Computed values

Hf2Mo3Si4(010) slab [P21/c], d_slab = 13.4 Å
functional: DFT-PBEsol
E_vac − EF: 3.90 eV

HMnNiO3 [Cmc21]
functional: DFT-PBEsol
highest spin magnetic moment among all atomic sites: 3.165 Bohr magnetons

MgYTl(10-10) slab [P-62m], d_slab = 19.4 Å
functional: SevenNet-0 (machine-learned potential)
specific surface energy: 0.81 J/m2

Sn3Te [P4/mmm]
functional: DFT (LDA)
remark: doubtful
average vF: 8.055 10⁵ m/s

BaCuSeF(100) slab [P4/nmm], d_slab = 6.2 Å
functional: DFT-HSE06
electron affinity: 1.82 eV

Y2Sc3InN6 [Pm], neutral Sc vacancy (site 1 of 3), 24-atom cell, from the pure elements
functional: DFT-PBEsol
remark: doubtful
defect formation energy: 9.04 eV

TiPt3CuAg [Pm]
functional: DFT-r2SCAN
density ρ: 14.99 g/cm3
avg. NN distance rNN: 2.686 angstrom
mean bond length at the Ag site for 12-fold coordination: 2.784 angstrom
mean bond length at the Cu site for 12-fold coordination: 2.752 angstrom

Fe4Pt5Ni [P4/mmm]
functional: PBEsol+DMFT
largest long-lived d-shell local moment in the paramagnetic state: 2.664 Bohr magnetons
max. d-shell μ_inst: 2.872 Bohr magnetons